Ir(001) on SrMoO4(112) was studied in r2SCAN+rVV10 (remark: this method failed a lab check: a work of adhesion's change between two substrates), where its ideal work of separation (W_sep) equals 0.990 J/m^2, its Wad (capped at 2γ_metal) equals 0.990 J/m^2 and its contact angle equals 136 °.

Fm-3m RbCl(100)/P-42_1m AgYTe2(001), coincidence cell 2 was studied in r2SCAN+rVV10, where its separation work equals 0.311 J/m^2, its shortest film–substrate distance equals 2.67 angstrom and its interface dipole (ID) equals -1.45 eV.

Fd-3m ZrW2(110)/Fm-3m PbSe(110) was studied in r2SCAN+rVV10 (remark: this method failed a lab check: work of separation), where its separation work equals 2.52 J/m^2.

Within r2SCAN+rVV10, Fm-3m NbN(100)/I4/mmm TiH2(112), coincidence cell 2 is found to have a separation work of 2.63 J/m^2, a shortest film–substrate distance of 2.01 angstrom and a work function difference (film minus the substrate) of -0.119 eV.